First-principles data

- GaMe3 adsorbed on bare Si(111), with adatoms and rest atoms (2×2), coverage 0.65 per nm², intact: r2SCAN+rVV10 (remark: at best metastable, as a reacted form is lower in r2SCAN+rVV10) net Bader charge on the adsorbate -0.21 e, vacuum level shift on adsorption 0.29 eV
- Ti(NMe2)4 adsorbed on bare bixbyite In2O3(111), coverage 0.56 per nm², intact: r2SCAN+rVV10 net Bader charge on the adsorbate 0.18 e, vacuum level shift on adsorption -0.84 eV
- CO on F/H-terminated AlN(10$\bar{1}$0) (one F atop every surface Al, one H atop every surface N), coverage 1.08 per nm², intact: r2SCAN+rVV10 net Bader charge on the adsorbate 0.02 e, vacuum level shift on adsorption -0.15 eV
- Mo(CH2CHCH2)Cp(CO)2 adsorbed on Mo(321) precovered with 10.8 O per nm², 1.67 nm² cell: rev-vdW-DF2 (remark: an adsorbed state may be short-lived; it may split as it lands) net Bader charge on the adsorbate 0.09 e, work function change on adsorption -0.54 eV, highest harmonic wavenumber of the adsorbate 3160 cm-1
- W(NtBu)2(NMe2)2 adsorbed on Ge(100)-(2×1), with one Cl on each dimer atom, coverage 0.39 per nm², intact: r2SCAN+rVV10 (remark: the gap nearly closes, so it's sensitive to the cell and method) net Bader charge on the adsorbate 0.08 e, vacuum level shift on adsorption -0.10 eV
- SiH$_{3}$Cl on silicon-terminated tetragonal WSi$_{2}$(112) with a pre-existing N(CH$_{3}$)$_{2}$ coverage of 4.0 per nm², 1.24 nm² cell: rev-vdW-DF2 net Bader charge on the adsorbate -0.01 e, work function change on adsorption 0.24 eV, highest harmonic wavenumber of the adsorbate 2193 cm-1
- RuCp2 adsorbed on GaAs(110), with one OH on each top Ga and one H on each top As, coverage 0.74 per nm², intact: r2SCAN+rVV10 (remark: the surface is metastable, as it has a lower form) net Bader charge on the adsorbate 0.03 e, vacuum level shift on adsorption -0.26 eV
- EtCp adsorbed on Ni/Si-terminated NiSi(111) precovered with 1.9 (EtCp) per nm², 1.54 nm² cell: rev-vdW-DF2 net Bader charge on the adsorbate -1.76 e, work function change on adsorption -0.13 eV, highest harmonic wavenumber of the adsorbate 3076 cm-1
- RuCl4 on the CH3-modified RuAl(100) slab (aluminum termination, initial CH3 surface density 6.5 per nm²), A = 1.07 nm²: rev-vdW-DF2 (remark: the layer rearranges into a higher form than its reference, and a lower one may exist) net Bader charge on the adsorbate -2.29 e, work function change on adsorption 0.65 eV, highest harmonic wavenumber of the adsorbate 362 cm-1
- Al(Me-amd)Cl adsorbed on Al/Cu-terminated θ-CuAl2(101), Me-amd: N,N'-dimethylacetamidinate: rev-vdW-DF2 net Bader charge on the adsorbate 0.32 e, work function change on adsorption (one adsorbate per 1.41 nm²) -0.75 eV, highest harmonic wavenumber of the adsorbate 3049 cm-1
- CH$_{3}$CH(CH$_{3}$)OH on EtCp-precovered Rh(111) (1.9 EtCp/nm²), 1.57 nm² cell: rev-vdW-DF2 net Bader charge on the adsorbate -0.02 e, work function change on adsorption -0.10 eV, highest harmonic wavenumber of the adsorbate 3339 cm-1
- Me-amd adsorbed on Si-terminated NiSi2(111) precovered with 5.2 Cl per nm², 1.15 nm² cell, Me-amd: N,N'-dimethylacetamidinate: rev-vdW-DF2 net Bader charge on the adsorbate -0.78 e, work function change on adsorption -1.12 eV, highest harmonic wavenumber of the adsorbate 3085 cm-1